Computed values

V3Bi/a-HfO2 interface by r2SCAN with HSE06 band edges (remark: a learned potential made the glass; doubtful) → hole barrier 3.96 eV
AlCd/a-SiO2 interface by r2SCAN with HSE06 band edges (remark: a learned potential made the glass; doubtful) → hole barrier 5.24 eV
amorphous La0.6Ca0.4O1.3 on 4H-SiC by r2SCAN with hybrid band edges (remark: a learned potential made the glass) → hole barrier 2.28 eV
amorphous Ga0.6Si0.4O1.03N0.44 on GaN by r2SCAN with hybrid band edges (remark: a learned potential made the glass) → hole barrier 0.123 eV